Calculated properties

compound, symmetry, theory, result
TiThPO, "P4/nmm, No. 129", r2SCAN+rVV10, volumetric mass density 8.00 g/cm3; energy relative to competing phases 57 meV per atom; cohesion energy 6.83 eV/atom; electronic DOS g(EF) 0.25 per eV per atom
Eu-Ir-Sn compound Eu₂IrSn, "R3m, No. 160", r2SCAN, volumetric mass density 9.96 g/cm3; energy relative to competing phases 207 meV per atom; cohesion energy 4.18 eV/atom; electronic DOS g(EF) 1.40 per eV per atom
La₂O₂CN₂, "Fmmm, No. 69", r2SCAN+rVV10, volumetric mass density 5.25 g/cm3; energy relative to competing phases 69 meV per atom; cohesion energy 6.79 eV/atom
cesium gadolinium sulfide Cs₅GdS₄, "I-4, No. 82", PBE, volumetric mass density 3.46 g/cm3; energy relative to competing phases 39 meV per atom; cohesion energy 3.27 eV/atom
manganese iron selenide Mn₂Fe₂Se₅, "P1, No. 1", r2SCAN, volumetric mass density 4.44 g/cm3; energy relative to competing phases 72 meV per atom; cohesion energy 3.73 eV/atom
Bi₂LaO₄Cl, "P4/mmm, No. 123", r2SCAN, volumetric mass density 7.62 g/cm3; energy relative to competing phases -55 meV per atom; cohesion energy 4.82 eV/atom
cesium potassium cobalt oxide CsKCo₂O₄, "P4mm, No. 99", r2SCAN+U, volumetric mass density 4.48 g/cm3; energy relative to competing phases 41 meV per atom
lithium beryllium hydride Li₂Be₅H₁₂, "I-4, No. 82", PBE, volumetric mass density 0.72 g/cm3; cohesion energy 2.70 eV/atom